DFT results

We ran r2SCAN on r2SCAN+rVV10 geometries on a free-standing (0001) film of 6 cation layers cut from wurtzite (P63mc) AlN (2×2 cell, with 2 × (OH⁻ added on the positive face and H⁺ added on the negative face) per 33 Å² cell) (remark: not checked against measurements; unsure, as the film's gap is nearly or fully closed in r2SCAN+rVV10; sensitive to the arrangement of H) and found that its E_vac at the face with positive polarisation charge referenced to E_vac at the face with negative polarisation charge is -3.11 eV.

We ran r2SCAN+rVV10 on EtSH adsorbed on fluorinated monoclinic HfO2(001), with 7.6 bridging F per nm² (coverage 0.95 per nm², intact) (remark: one of several forms of this termination; the surface is metastable, as it has a lower form) and found that its shortest bond from adsorbate S to surface Hf is 2.75 angstrom, its shortest S-H···O hydrogen bond length, from adsorbate H to acceptor O is 2.01 angstrom and its largest S-H bond length change upon adsorption is 0.013 angstrom.

When the F dopant at the O site of amorphous In-Zn-O with cation ratio In:Zn = 5:1 (at an O site originally bonded to Zn at 1.90 Å, In at 2.09 Å, In at 2.22 Å) is calculated with DD-PBE0 (remark: a learned potential made the glass; not checked against measurements; one site in one model), the O vacancy filling energy relative to ½F₂ (q = 0 empty, q = +1 filled, E_F at the CBM, negative if exothermic) is -6.21 eV and the O vacancy filling energy relative to ½F₂ (q = +2 empty, q = +1 filled, E_F at the CBM, negative if exothermic) is -3.76 eV.

When the gas-phase dissociative ionization e⁻ + LaCl2(OiPr) → LaCl(OiPr)⁺ + Cl + 2 e⁻ is calculated with B2GP-PLYP-D3(BJ)//ωB97X-D3(BJ) (remark: not checked against measurements), the thermochemical onset at 0 K is 10.48 eV.

When a Ga atom (bonded to 5 O; 3.25 Å from the defect) at an O vacancy holding one H (charge +1; as H on metal; the missing O was bonded to 2 In and 1 Ga; nearest metals Ga at 1.7 Å, In at 2.2 Å, In at 2.3 Å, Zn at 2.7 Å and Zn at 3.5 Å) in amorphous In-Ga-Zn-O (In:Ga:Zn = 4:2:3) is calculated with r²SCAN (remark: not checked against measurements; a learned potential made the glass; without the cell's charged background, about 0.2 eV higher per unit of positive charge; with the core hole its sign may differ), the initial-state Ga 1s core-level shift (CLS) from the mean Ga binding energy in the defect-free film is 0.11 eV and the defect-induced initial-state shift in the Ga 1s binding energy of the same atom is -0.20 eV.

We ran transition-state theory on optB88-vdW//r2SCAN+rVV10 on the reaction RuCpEt(CO)2 → C9H9O2Ru* + H* (by C-H scission; RuCpEt(CO)2 = dicarbonyl(cyclopentadienyl)(ethyl)ruthenium) at a full inhibitor layer of bis(dimethylamino)dimethylsilane (bound by SiMe2(NMe2)2 → SiC6H17N2* + ½ H2; 1.9 per nm²) on bare Ru(0001) surface (1.57 nm² cell, gas at 10 Pa) (remark: not checked against measurements; an unconfirmed saddle; the inhibitors move aside, over an unknown barrier; with estimated vibrations) and found that its activation energy of the reaction from the adsorbed state, from the local Arrhenius slope at 250 °C is 1.14 eV, its log10 of the surface reaction rate constant relative to the adsorbed state, k in s⁻¹, T = 250 °C is 0.1, its lg(k_rev/s⁻¹), T = 250 °C is 5.5 and its log10 of the reactive uptake coefficient at 250 °C is -11.5.

When the SiCl₂F₂* → SiClF₂* + Cl* step on the Si-terminated IrSi(011) slab (axes b < a < c) is calculated with optB88-vdW//rev-vdW-DF2 (remark: not checked against measurements), the ΔE_r (each adsorbed species calculated separately) is -1.49 eV.

When Mo(110) with an adlayer of Br atoms (1.12 nm² cell) is calculated with optB88-vdW//rev-vdW-DF2 (remark: at best metastable in rev-vdW-DF2; a forced packing, past saturation), the ΔE_f per adsorbate at 12.5 nm^-2 vs. Br₂(g), mean is -1.48 eV.

When the etch step (*O)3Si(OH) + HF(g) + MeOH(g) → (*O)3SiF + CH3OH(g) + H2O(g) (HF replacing OH, with MeOH as the proton's relay) on amorphous SiO₂ surface with an OH density of 4.1 nm⁻² (at a site where one Si atom starts bonded to O at 1.59, O at 1.61, O at 1.64, O at 1.65 Å, 1.45 nm² cell) is calculated with rev-vdW-DF2//r2SCAN+rVV10 (remark: r2SCAN+rVV10 missed its lab check on barriers; one patch of a glass that a learned potential made; one site of one small amorphous model; the surface is metastable, as it has a lower form), the E(TS) − E(adsorbed state) is 0.96 eV, the apparent activation barrier relative to the separated reactants is -0.50 eV and the reverse activation energy from the adsorbed products is 0.34 eV.

We ran optB88-vdW//rev-vdW-DF2 on CHC adsorbed on Rh(111) precovered with 4.0 CO per nm² (1.01 nm² cell) (remark: the same calculation in rev-vdW-DF2 missed its lab check on clean surfaces) and found that its E_f (vs. CH₄(g), H₂(g)) is 2.62 eV and its change in adsorbate binding energy from the clean surface (positive = weakened, negative = strengthened) is 0.05 eV.

We ran PBE0-D3(BJ)//ωB97X-D3(BJ) on the gas-phase dissociative electron attachment e⁻ + ZnMe(dmp) → ZnMe⁻ + dmp (dmp: 3-dimethylaminopropyl) (remark: not checked against measurements) and found that its thermochemical onset at 0 K is 2.43 eV.

We ran r2SCAN-D4//PBE0-D3(BJ) on the gas-phase reaction SiMe3(NMe2) + HF → SiMe2F(NMe2) + CH4 and found that its enthalpy change of the reaction at 298 K is -167.6 kJ/mol.

We ran r²SCAN on an In atom (bonded to 6 O; to 5 O without the defect; 3.42 Å from the defect) at an O vacancy holding two H (charge 0; as two H on metals; the missing O was bonded to 2 In and 2 Zn; nearest metals In at 1.9 Å, In at 2.2 Å, Zn at 2.3 Å, Zn at 2.3 Å and Ga at 3.4 Å) in low-density non-crystalline InGaZnO₄ (mass density 5.24 g/cm³) (remark: not checked against measurements; a learned potential made the glass; with the core hole its sign may differ) and found that its initial-state In 1s core-level shift (CLS) from the mean In binding energy in the defect-free film is -0.01 eV and its defect-induced initial-state shift in the In 1s binding energy of the same atom is 0.10 eV.

We ran r²SCAN on diffusion of the Si vacancy along the coincidence interface of B20 CoSi(001) with Ti(0001) (matched at 6:15 surface cells, rotated by 0°, Ti strained by 3.4% and -0.5%) (remark: this method missed its lab check; an idealized interface; metastable, as the host can rebuild around the defect; the host has moments that may be an artifact; not relaxed in its magnetic state; may depend on the cell's width; the interface was relaxed in a higher electronic state) and found that its migration barrier along [100] is 1.24 eV, its lowest activation energy for migration along the boundary minus that in the bulk is 0.17 eV and its migration barrier in the easiest direction minus the bulk's, plus the segregation energy is -0.39 eV.

We ran HISS on interstitial H atom in the vicinity of the a-HfO₂/a-SiO₂ interface (0.4 Å into the amorphous SiO2 from interface 2, bonded to 1 O at charge +1, bonded to 1 Si at charge -1, Fermi level at the VBM of amorphous HfO2, against H2 molecules) (remark: one site in one model; not checked against measurements) and found that its ΔE_f, charge state +1 is -3.94 eV.

When tetragonal (P42/nmc) ZrO₂ doped with Sn on 6.25% of the cation sites, plus uncompensated vacancies on 3.12% of the O sites (stress-free, one quasi-random Zr30Sn2O62 cell) is calculated with r²SCAN (remark: not checked against measurements), the pseudocubic lattice parameter, shortest axis is 5.100 angstrom, the intermediate axis length of the pseudocubic unit cell is 5.101 angstrom and the pseudocubic long-axis length is 5.233 angstrom.